First-principles data

MgVO₃ (Cmcm), bismuth-on-magnesium substitution (Bi(Mg)), sublattice concentration 1/6 by r2SCAN -> net spin moment of the cell 7 μB, largest spin moment on one atom 0.849 μB
In2PAs (P4/mmm) by PET-OMAD-S (machine-learned potential) (remark: without LO-TO splitting) -> highest zone-center phonon frequency 214 cm⁻¹
Ba₂CaFeO₆ (Fm-3m), neutral vacancy on the oxygen sublattice (VO), supercell size: 30 atoms by PBEsol -> density of states within about 0.4 eV of the Fermi level 0.455 states/eV per atom, spin polarisation near the Fermi level -16.01 %, net spin moment of the cell 9.999 μB, largest spin moment on one atom 2.225 μB
DyRu₃B₂ (P6/mmm) by PBEsol -> lattice constant a 5.446 Å, lattice constant c 2.981 Å [experiment: a = 5.474 Å (hexagonal CeCo3B2 type)]
TiRh8 (I4/mmm) by PET-OMAD-S (machine-learned potential) -> volume 13.6 Å³ per atom
ordered Ba₀.₅Sr₀.₅ (P6₃/mmc), potassium-on-barium substitution (KBa), sublattice concentration 1/18 by r2SCAN -> density of states within about 0.4 eV of the Fermi level 1.462 states/eV per atom
CaMgP₂Te₅Se (P1) by rev-vdW-DF2 -> volume 30.3 Å³ per atom
MgPt₆Bi (P4/mmm), neutral bismuth antisite on the platinum site (BiPt) (next to 4 Bi and 8 Pt), relative to the pure elements, supercell of 32 atoms by PET-OMat-S (machine-learned potential) -> formation energy 1.95 eV
AgHg₃BiO₆ (R-3c) by GW (G0W0@r2SCAN) -> calculated band gap 1.41 eV
La₃Ru (Pnma), zirconium-on-lanthanum substitution (ZrLa) (site 1 of 2), 8.33% Zr substitution by optB86b-vdW -> density of states within about 0.4 eV of the Fermi level 1.199 states/eV per atom
BiAlB2O6 (C2) by PBEsol -> calculated band gap 4.10 eV
(0 1 0)-oriented Ru₂CoNiGe₄ surface (Cm), film thickness 7.5 Å by HSEsol -> density of states within about 0.2 eV of the Fermi level 0.321 states/eV per atom